1. diffusion of the pair of substitutional Sb and a vacancy on Si sites along the (011) twin boundary in MnP-type NiSi: DFT-PBEsol (remark: not checked against measurements) segregation energy of the defect from the NiSi lattice interior (negative = trapped at the boundary) -0.25 eV